First-principles data

Compound & Symmetry & Theory & Second-order elastic constant C$_{44}$ [GPa] & Poisson's ratio ν$_{H}$ in the Hill approximation & Longitudinal sound velocity v$_{l}$ (polycrystalline) [km/s] & Aggregate shear-wave velocity V$_{S}$ [km/s] & Debye characteristic temperature from elastic data [K] \\
\hline
Co$_{2}$RuTa & P4/mmm & SevenNet-l3i5 (machine-learned potential) & 59.62 & 0.403 & 4.738 & 1.911 & 272.6 \\